Compound  Space group  System  Functional  Remark  ⁹¹Zr nuclear quadrupole coupling constant (NQCC) [MHz]
monoclinic zirconia  -  Rh incorporated on the Zr sublattice (RhZr), charge +2, spin 3/2, about C1 symmetry, nucleus: Zr with 7 O at 2.03 to 2.29 Å, 3.8 Å from the atom with the most spin  PBEsol on HSE06 geometries  not checked against measurements; a lower, rearranged state exists  -43.6
ordered Hf₀.₅Zr₀.₅O₂  Pc  defect pair of N incorporated on the O sublattice and Ta incorporated on the Hf sublattice (NO–TaHf), polar orthorhombic phase, Hf and Zr in alternate (001) planes, charge -1, spin 1/2, on the O site with 2 Hf and 2 Zr at a mean 2.19 Å, about C1 symmetry, nucleus: Zr with 6 O at 2.07 to 2.28 Å and 1 N at 2.09 Å, 3.42 Å from the atom with the most spin  PBEsol on HSE06 geometries  not checked against measurements  27.9